Task: estimate the r²SCAN result for AgCu5Ti4 [#65].
Answer: DOS within ~0.4 eV of EF 0.634 states/eV per atom, spin polarisation in the vicinity of the Fermi level 1.76 % and maximum site-projected spin moment 0.567 Bohr magnetons

Task: estimate the PBEsol result for CdRe3Ge2 [#191].
Answer: DOS within ~0.4 eV of EF 0.625 states/eV per atom, GH 86.26 GPa, Hill Young's modulus EH 226.0 GPa, elastic constant C11 364.4 GPa, elastic constant C12 159.0 GPa and elastic constant C13 107.0 GPa

Q: What does HSE12s give for a neutral Te vacancy in Pd2AuTe6 [P-31m] (27-atom cell) (remark: doubtful: the cells may differ in a second way, such as a distortion that only some of them made, so their differences needn't come from the stated change)?
A: The DOS within ~0.4 eV of EF is 0.344 states/eV per atom.

Q: What does HSE06 give for a neutral vacancy on the Cr sublattice in Pt6CrSb [#123] (calculated in a cell of 32 atoms)?
A: The DOS within ~0.4 eV of EF is 0.431 states/eV per atom, the spin polarisation in the vicinity of the Fermi level is 9.75 %, the total spin magnetic moment of the cell is 15.48 Bohr magnetons and the maximum site-projected spin moment is 3.487 Bohr magnetons.

Task: estimate the HSE06 result for Hg incorporated on the In sublattice in InZn3Ca2 [#8] (1/4 substitution).
Answer: DOS within ~0.4 eV of EF 0.406 states/eV per atom

Q: What does HSE06 give for Cu2CoSc3 [#65]?
A: The DOS within ~0.4 eV of EF is 0.587 states/eV per atom and the maximum site-projected spin moment is 1.649 Bohr magnetons.

Q: What does HSE06 give for Ag2Au2ZrScMg2 [#115]?
A: The DOS within ~0.4 eV of EF is 0.426 states/eV per atom.

Q: What does HISS give for Pt incorporated on the Au sublattice (site 1 of 3) in Au4Ba3 [#148] (1/16 substitution)?
A: The DOS within ~0.4 eV of EF is 0.444 states/eV per atom.

Q: What does LDA give for Cu5PtPd [#8]?
A: The DOS within ~0.4 eV of EF is 0.357 states/eV per atom.

Task: estimate the LDA result for GaInAlTe3 [#12].
Answer: DOS within ~0.4 eV of EF 0.385 states/eV per atom

Q: What does PBEsol give for RhAl3 [P42/mnm]?
A: The DOS within ~0.4 eV of EF is 0.231 states/eV per atom.

Q: What does PBEsol give for Hg incorporated on the Ag sublattice in AgLa4Mg3 [#123] (1/4 substitution)?
A: The DOS within ~0.4 eV of EF is 1.030 states/eV per atom.

Task: estimate the BEEF-vdW result for Se incorporated on the O sublattice in cubic perovskite FeBaO3 (8.33% Se doping).
Answer: DOS within ~0.4 eV of EF 0.301 states/eV per atom, spin polarisation in the vicinity of the Fermi level -14.10 %, total spin magnetic moment of the cell 15.95 Bohr magnetons and maximum site-projected spin moment 3.205 Bohr magnetons

Task: estimate the HSE06 result for AuCaSr2 [#63].
Answer: DOS within ~0.4 eV of EF 0.760 states/eV per atom

Task: estimate the r²SCAN result for BaCu3S3 [R-3].
Answer: DOS within ~0.4 eV of EF 0.641 states/eV per atom

Task: estimate the r2SCAN+rVV10 result for Pd incorporated on the Pt sublattice (next to 4 Cu and 8 Pt) in CuPt6W [#123] (1/24 substitution).
Answer: DOS within ~0.4 eV of EF 0.658 states/eV per atom